According to r2SCAN + Boltzmann transport with a constant mean free path, La5B2N6 (C2/m) (r2SCAN structure, axes b < c < a) (remark: this method missed its lab check; so anisotropic that a polycrystal's value can lie far from the mean) has a directional mean of the ordinary Hall coefficient for ωcτ ≪ 1 at 295 K (RH < 0 for electrons) of -23.0 ×10⁻¹⁰ m³/C.
At the r2SCAN + Boltzmann transport with a constant mean free path level, perovskite Ti3AlC (r2SCAN structure) (remark: this method missed its lab check; the lattice has imaginary phonons at 295 K in one or more functionals) shows an ordinary RH at 295 K (low-field limit, negative if electron-like) of 2.19 ×10⁻¹⁰ m³/C.
According to r2SCAN+SOC + Boltzmann transport with a constant mean free path, Ba2PdP3 (P2_1/c) (r2SCAN structure, axes a < b < c) (remark: the same calculation in r2SCAN missed its lab check; without dispersion, so weakly bound layers or chains may lie too far apart; a component's sign depends on the scattering that is assumed; so anisotropic that a polycrystal's value can lie far from the mean) has a directional mean of the ordinary Hall coefficient for ωcτ ≪ 1 at 295 K (RH < 0 for electrons) of 1.24 ×10⁻¹⁰ m³/C.
At the HSE06 + Boltzmann transport with a constant relaxation time level, BaIrIn2 (Cmcm) (r2SCAN structure, axes a < c < b) (remark: the same calculation in r2SCAN missed its lab check on Hall coefficients for a constant mean free path; a component's sign depends on the scattering that is assumed; so anisotropic that a polycrystal's value can lie far from the mean) shows an initial slope dρ_H/dB of the ordinary Hall resistivity for B ∥ a at 295 K (negative if electron-like) of 1.02 ×10⁻¹⁰ m³/C, an ordinary RH (B ∥ b, B → 0, 295 K) of 4.30 ×10⁻¹⁰ m³/C, a low-field ordinary Hall coefficient RH at 295 K for B ∥ c of 3.42 ×10⁻¹⁰ m³/C and a directional mean of the ordinary Hall coefficient for ωcτ ≪ 1 at 295 K (RH < 0 for electrons) of 2.92 ×10⁻¹⁰ m³/C.
According to r2SCAN + Boltzmann transport with a constant mean free path, Nb2Se (C2/m) (r2SCAN structure, axes b < c < a) (remark: this method missed its lab check) has a directional mean of the ordinary Hall coefficient for ωcτ ≪ 1 at 295 K (RH < 0 for electrons) of -6.27 ×10⁻¹⁰ m³/C.
According to HSE06 + Boltzmann transport with a constant relaxation time, La5Ni6In11 (Cmmm) (r2SCAN structure, axes c < a < b) (remark: the same calculation in r2SCAN missed its lab check on Hall coefficients for a constant mean free path; so anisotropic that a polycrystal's value can lie far from the mean) has an initial slope dρ_H/dB of the ordinary Hall resistivity for B ∥ a at 295 K (negative if electron-like) of -1.08 ×10⁻¹⁰ m³/C, an ordinary RH (B ∥ b, B → 0, 295 K) of 16.7 ×10⁻¹⁰ m³/C, a low-field ordinary Hall coefficient RH at 295 K for B ∥ c of -12.0 ×10⁻¹⁰ m³/C and a directional mean of the ordinary Hall coefficient for ωcτ ≪ 1 at 295 K (RH < 0 for electrons) of 1.21 ×10⁻¹⁰ m³/C.
At the PBEsol + Boltzmann transport with a constant relaxation time level, RhSn2 (Cmce) (r2SCAN structure, axes b < c < a) (remark: the same calculation in r2SCAN missed its lab check on Hall coefficients for a constant mean free path; so anisotropic that a polycrystal's value can lie far from the mean) shows an initial slope dρ_H/dB of the ordinary Hall resistivity for B ∥ a at 295 K (negative if electron-like) of -1.70 ×10⁻¹⁰ m³/C, an ordinary RH (B ∥ b, B → 0, 295 K) of 6.88 ×10⁻¹⁰ m³/C, a low-field ordinary Hall coefficient RH at 295 K for B ∥ c of 5.16 ×10⁻¹⁰ m³/C and a directional mean of the ordinary Hall coefficient for ωcτ ≪ 1 at 295 K (RH < 0 for electrons) of 3.45 ×10⁻¹⁰ m³/C.
According to PBEsol + Boltzmann transport with a constant relaxation time, shandite Ni3Pb2S2 (r2SCAN structure) (remark: the same calculation in r2SCAN missed its lab check on Hall coefficients for a constant mean free path) has an initial slope dρ_H/dB of the ordinary Hall resistivity for B ∥ a at 295 K (negative if electron-like) of -22.1 ×10⁻¹⁰ m³/C, a low-field ordinary Hall coefficient RH at 295 K for B ∥ c of -22.1 ×10⁻¹⁰ m³/C and a directional mean of the ordinary Hall coefficient for ωcτ ≪ 1 at 295 K (RH < 0 for electrons) of -22.1 ×10⁻¹⁰ m³/C.
At the r2SCAN+SOC + Boltzmann transport with a constant relaxation time level, YNiSn (Pnma) (r2SCAN structure, axes b < a < c) (remark: the same calculation in r2SCAN missed its lab check on Hall coefficients for a constant mean free path; so anisotropic that a polycrystal's value can lie far from the mean) shows an initial slope dρ_H/dB of the ordinary Hall resistivity for B ∥ a at 295 K (negative if electron-like) of 7.46 ×10⁻¹⁰ m³/C, an ordinary RH (B ∥ b, B → 0, 295 K) of -0.010 ×10⁻¹⁰ m³/C, a low-field ordinary Hall coefficient RH at 295 K for B ∥ c of 4.07 ×10⁻¹⁰ m³/C and a directional mean of the ordinary Hall coefficient for ωcτ ≪ 1 at 295 K (RH < 0 for electrons) of 3.84 ×10⁻¹⁰ m³/C.
According to LAK + Boltzmann transport with a constant mean free path, KHg2 (Imma) (r2SCAN structure, axes a < b < c) (remark: the same calculation in r2SCAN missed its lab check) has an initial slope dρ_H/dB of the ordinary Hall resistivity for B ∥ a at 295 K (negative if electron-like) of -3.08 ×10⁻¹⁰ m³/C, an ordinary RH (B ∥ b, B → 0, 295 K) of -4.63 ×10⁻¹⁰ m³/C, a low-field ordinary Hall coefficient RH at 295 K for B ∥ c of -2.99 ×10⁻¹⁰ m³/C and a directional mean of the ordinary Hall coefficient for ωcτ ≪ 1 at 295 K (RH < 0 for electrons) of -3.57 ×10⁻¹⁰ m³/C.
According to PBEsol + Boltzmann transport with a constant mean free path, PtSn4 (Ccce) (r2SCAN structure, axes c < a < b) (remark: the same calculation in r2SCAN missed its lab check; a component's sign depends on the scattering that is assumed) has an initial slope dρ_H/dB of the ordinary Hall resistivity for B ∥ a at 295 K (negative if electron-like) of -3.88 ×10⁻¹⁰ m³/C, an ordinary RH (B ∥ b, B → 0, 295 K) of 4.83 ×10⁻¹⁰ m³/C, a low-field ordinary Hall coefficient RH at 295 K for B ∥ c of 2.50 ×10⁻¹⁰ m³/C and a directional mean of the ordinary Hall coefficient for ωcτ ≪ 1 at 295 K (RH < 0 for electrons) of 1.15 ×10⁻¹⁰ m³/C.
At the r2SCAN + Boltzmann transport with a constant relaxation time level, YPdGa2 (Cmcm) (r2SCAN structure, axes a < c < b) (remark: this method missed its lab check on Hall coefficients for a constant mean free path) shows an initial slope dρ_H/dB of the ordinary Hall resistivity for B ∥ a at 295 K (negative if electron-like) of 2.90 ×10⁻¹⁰ m³/C, an ordinary RH (B ∥ b, B → 0, 295 K) of 6.87 ×10⁻¹⁰ m³/C, a low-field ordinary Hall coefficient RH at 295 K for B ∥ c of 4.68 ×10⁻¹⁰ m³/C and a directional mean of the ordinary Hall coefficient for ωcτ ≪ 1 at 295 K (RH < 0 for electrons) of 4.82 ×10⁻¹⁰ m³/C.
At the r2SCAN + Boltzmann transport with a constant relaxation time level, Li2MgPb (Fm-3m) (r2SCAN structure) (remark: this method missed its lab check on Hall coefficients for a constant mean free path; the mean Hall coefficient's sign depends on the scattering that is assumed) shows an ordinary RH at 295 K (low-field limit, negative if electron-like) of -1.76 ×10⁻¹⁰ m³/C.
According to LAK + Boltzmann transport with a constant mean free path, Cd3In (Pm-3m) (r2SCAN structure) (remark: the same calculation in r2SCAN missed its lab check; the lattice has imaginary phonons at 295 K in one or more functionals) has an ordinary RH at 295 K (low-field limit, negative if electron-like) of -0.196 ×10⁻¹⁰ m³/C.
At the LAK + Boltzmann transport with a constant mean free path level, Rh2Si (Pnma) (r2SCAN structure, axes b < a < c) (remark: the same calculation in r2SCAN missed its lab check) shows an initial slope dρ_H/dB of the ordinary Hall resistivity for B ∥ a at 295 K (negative if electron-like) of 0.211 ×10⁻¹⁰ m³/C, an ordinary RH (B ∥ b, B → 0, 295 K) of -2.18 ×10⁻¹⁰ m³/C, a low-field ordinary Hall coefficient RH at 295 K for B ∥ c of -3.31 ×10⁻¹⁰ m³/C and a directional mean of the ordinary Hall coefficient for ωcτ ≪ 1 at 295 K (RH < 0 for electrons) of -1.76 ×10⁻¹⁰ m³/C.
At the HSE06 + Boltzmann transport with a constant mean free path level, Zr7P4 (C2/m) (r2SCAN structure, axes b < c < a) (remark: the same calculation in r2SCAN missed its lab check; the mean Hall coefficient's sign depends on the scattering that is assumed; so anisotropic that a polycrystal's value can lie far from the mean) shows a directional mean of the ordinary Hall coefficient for ωcτ ≪ 1 at 295 K (RH < 0 for electrons) of -1.64 ×10⁻¹⁰ m³/C.
At the HSE06 + Boltzmann transport with a constant mean free path level, PdP3 (palladium triphosphide) (Im-3) (r2SCAN structure) (remark: the same calculation in r2SCAN missed its lab check) shows an ordinary RH at 295 K (low-field limit, negative if electron-like) of 5.38 ×10⁻¹⁰ m³/C.
According to HSE06 + Boltzmann transport with a constant mean free path, Li5In4 (P-3m1) (r2SCAN structure) (remark: the same calculation in r2SCAN missed its lab check) has an initial slope dρ_H/dB of the ordinary Hall resistivity for B ∥ a at 295 K (negative if electron-like) of 5.69 ×10⁻¹⁰ m³/C, a low-field ordinary Hall coefficient RH at 295 K for B ∥ c of 11.9 ×10⁻¹⁰ m³/C and a directional mean of the ordinary Hall coefficient for ωcτ ≪ 1 at 295 K (RH < 0 for electrons) of 7.76 ×10⁻¹⁰ m³/C.
According to PBEsol + Boltzmann transport with a constant mean free path, ZrNi2Al5 (I4/mmm) (r2SCAN structure) (remark: the same calculation in r2SCAN missed its lab check; so anisotropic that a polycrystal's value can lie far from the mean) has an initial slope dρ_H/dB of the ordinary Hall resistivity for B ∥ a at 295 K (negative if electron-like) of 3.45 ×10⁻¹⁰ m³/C, a low-field ordinary Hall coefficient RH at 295 K for B ∥ c of 1.03 ×10⁻¹⁰ m³/C and a directional mean of the ordinary Hall coefficient for ωcτ ≪ 1 at 295 K (RH < 0 for electrons) of 2.65 ×10⁻¹⁰ m³/C.
At the HSE06 + Boltzmann transport with a constant mean free path level, ZrIrSi (Pnma) (r2SCAN structure, axes b < a < c) (remark: the same calculation in r2SCAN missed its lab check; the mean Hall coefficient's sign depends on the scattering that is assumed) shows an initial slope dρ_H/dB of the ordinary Hall resistivity for B ∥ a at 295 K (negative if electron-like) of -0.771 ×10⁻¹⁰ m³/C, an ordinary RH (B ∥ b, B → 0, 295 K) of 1.64 ×10⁻¹⁰ m³/C, a low-field ordinary Hall coefficient RH at 295 K for B ∥ c of -1.64 ×10⁻¹⁰ m³/C and a directional mean of the ordinary Hall coefficient for ωcτ ≪ 1 at 295 K (RH < 0 for electrons) of -0.257 ×10⁻¹⁰ m³/C.
At the PBEsol + Boltzmann transport with a constant relaxation time level, LaRh3 (P6_3/mmc) (r2SCAN structure) (remark: the same calculation in r2SCAN missed its lab check on Hall coefficients for a constant mean free path) shows an initial slope dρ_H/dB of the ordinary Hall resistivity for B ∥ a at 295 K (negative if electron-like) of -2.37 ×10⁻¹⁰ m³/C, a low-field ordinary Hall coefficient RH at 295 K for B ∥ c of 1.12 ×10⁻¹⁰ m³/C and a directional mean of the ordinary Hall coefficient for ωcτ ≪ 1 at 295 K (RH < 0 for electrons) of -1.21 ×10⁻¹⁰ m³/C.
At the PBEsol + Boltzmann transport with a constant relaxation time level, CaAg2Ge2 (I4/mmm) (r2SCAN structure) (remark: the same calculation in r2SCAN missed its lab check on Hall coefficients for a constant mean free path; the mean Hall coefficient's sign depends on the scattering that is assumed) shows an initial slope dρ_H/dB of the ordinary Hall resistivity for B ∥ a at 295 K (negative if electron-like) of -1.00 ×10⁻¹⁰ m³/C, a low-field ordinary Hall coefficient RH at 295 K for B ∥ c of -0.409 ×10⁻¹⁰ m³/C and a directional mean of the ordinary Hall coefficient for ωcτ ≪ 1 at 295 K (RH < 0 for electrons) of -0.806 ×10⁻¹⁰ m³/C.
According to PBEsol + Boltzmann transport with electron-phonon scattering, AgAuZn2 (Fm-3m) (remark: the same calculation in r2SCAN missed its lab check on Hall coefficients for a constant mean free path) has an ordinary RH at 295 K (low-field limit, negative if electron-like) of 0.592 ×10⁻¹⁰ m³/C and a phonon-limited μH(295 K) of 9.3 cm2/V·s.
At the r2SCAN+SOC + Boltzmann transport with a constant mean free path level, Lu3NiGa5 (P-62m) (r2SCAN structure) (remark: the same calculation in r2SCAN missed its lab check; the mean Hall coefficient's sign depends on the scattering that is assumed) shows an initial slope dρ_H/dB of the ordinary Hall resistivity for B ∥ a at 295 K (negative if electron-like) of 0.113 ×10⁻¹⁰ m³/C, a low-field ordinary Hall coefficient RH at 295 K for B ∥ c of -5.06 ×10⁻¹⁰ m³/C and a directional mean of the ordinary Hall coefficient for ωcτ ≪ 1 at 295 K (RH < 0 for electrons) of -1.61 ×10⁻¹⁰ m³/C.